DFT results

compound, space group, method, volume [Å3/atom]
TlCaTmBr6, P-31c, r²SCAN+rVV10, 35.2
C14H13N3O7Zn, P-1, r²SCAN+rVV10, 9.6
Y2Al2Ge, Cmcm, r2SCAN meta-GGA, 22.4
Nb3SBrCl6, P3m1, r²SCAN+rVV10, 22.6